We ran DFT (r2SCAN) on an H on metal at an O vacancy holding two H (charge +2) in In-Ga-Zn oxide (amorphous, 1:1:2 metal atomic ratio) (remark: such values missed their lab check, which had only other elements; a learned potential made the glass; some sites include a lasting rearrangement of the glass) and found that its magnitude of the ²H NQCC C_Q, 5-site average is 0.048 MHz, its minimum magnitude of the ²H quadrupolar coupling constant C_Q over 5 sites is 0.032 MHz, its unsigned quadrupolar coupling C_Q of the ²H nucleus, greatest value among 5 sites is 0.066 MHz and its site-to-site variation in the absolute ²H quadrupole coupling constant C_Q (1σ, 5 sites) is 0.013 MHz. When a hydroxyl's H at interstitial H (charge -1; with two electrons trapped on metals) in low-density a-InGaZnO4 (ρ = 4.75 g/cm³) is calculated with LAK on r2SCAN geometries (remark: such values missed their lab check, which had only other elements; a learned potential made the glass; some sites may ionize in a larger cell; some sites include a lasting rearrangement of the glass; most sites are probably less stable than at charge +1), the magnitude of the ²H NQCC C_Q, 32-site average is 0.255 MHz, the minimum magnitude of the ²H quadrupolar coupling constant C_Q over 32 sites is 0.158 MHz, the unsigned quadrupolar coupling C_Q of the ²H nucleus, greatest value among 32 sites is 0.320 MHz, the site-to-site variation in the absolute ²H quadrupole coupling constant C_Q (1σ, 32 sites) is 0.049 MHz, the ²H C_Q magnitude (mean of the 4 sites on O bonded to 2 In and 1 Zn) is 0.291 MHz and the ²H C_Q magnitude (mean of the 6 sites on O bonded to 1 In and 1 Ga) is 0.219 MHz.